Calculated properties

With r²SCANh, we obtain for W2O5Br2 [#12] a computed band gap of 2.41 eV.
Calculations on Sc3Se3S [#8] with r²SCAN+rVV10 yield a computed band gap of 0.00 eV.
Calculations on TiCo6Ga [#225] with PBEsol yield a computed band gap of 0.00 eV.
With HSE06, we obtain for BeCO3 [R-3c] a computed band gap of 6.58 eV.